r²SCAN run on Pd3F8 (space group C2/m) finished: density ρ = 5.02 g/cc, E_hull (compound itself excluded from the hull) = 27 meV per atom, cohesive energy = 3.19 eV per atom
r²SCAN run on LuAuO2 (space group R-3m) finished: density ρ = 10.74 g/cc, cohesive energy = 5.78 eV per atom
r²SCAN run on La3BN4 (space group Pnma) finished: density ρ = 6.41 g/cc, E_hull (compound itself excluded from the hull) = 41 meV per atom, cohesive energy = 6.16 eV per atom
r²SCAN run on Li5Cr2RuO8 (space group C2) finished: density ρ = 4.48 g/cc, E_hull (compound itself excluded from the hull) = 37 meV per atom, cohesive energy = 4.84 eV per atom